First-principles data

r2SCAN predicts that Y substituting for Ti in L12 TiPt3 (Pm-3m) (1 in 8) has a lattice parameter a of 3.943 angstrom, an average nearest-neighbor distance at the 12-coordinate dopant site of 2.866 angstrom and a relative variation of the volume per atom of 1.698 %.
r2SCAN gives Ge1 Pt1 S1 (Pca21) a lattice parameter a of 5.895 angstrom, a b-axis lattice constant of 5.936 angstrom, a lattice parameter c of 5.867 angstrom, a density of 9.699 g cm⁻³, an average nearest-neighbor distance of 2.370 angstrom and a closest atom–atom distance of 2.326 angstrom.